| crystal | space group | functional | result |
|---|---|---|---|
| gold (Au) | Fm-3m, #225 | LAK | D(E) averaged from about 0.2 eV below to about 0.2 eV above EF 0.280 states/eV per atom; average Fermi velocity 14.26 10⁵ m/s |
| Pt2Cu | I4/mmm, #139 | PBE | D(E) averaged from about 0.2 eV below to about 0.2 eV above EF 1.201 states/eV per atom; average Fermi velocity 3.508 10⁵ m/s |
| Al2Cu | P4/mmm, #123 | PBEsol | D(E) averaged from about 0.2 eV below to about 0.2 eV above EF 0.299 states/eV per atom; ΔE relative to Fm-3m 150.0 meV per atom |
| Ta2Mo2TiC5 | I4/mmm | r²SCAN | D(E) averaged from about 0.2 eV below to about 0.2 eV above EF 0.399 states/eV per atom |